Simulation summary

Calculations on RbMoSbO6 in #46 with HSE06 yield a calculated band gap of 3.90 eV.
In experiments on LaCrO3 (Pnma), the optical gap is 3.4 eV (orthorhombic, optical measurement). With r2SCAN+U, we obtain for orthorhombic perovskite LaCrO3 a calculated band gap of 2.92 eV.
Calculations on Ba2P6O17 in #4 with HSE06 yield a calculated band gap of 7.51 eV.
In experiments on PbGeO3 (phase not stated), the optical gap is 3.94 eV (powder, nanostructure, flower-like microstructures of nanorods 100-300 nm wide, optical absorption edge). With HSE06+D3, we obtain for PbGeO3 in R-3 a calculated band gap of 3.79 eV.